DFT results

crystal & symmetry & theory & computed band gap [eV] \\
\hline
Cs3 In1 O3 & P2$_{1}$/c & HSE06 & 3.65 \\